Computed values

| Formula | Space group | Case | Theory | Enthalpy relative to the NiAs type structure [meV/atom] |
|---|---|---|---|---|
| Ge1 Pb1 | No. 186 | under 4.5 GPa | GGA-PBEsol | 157.1 |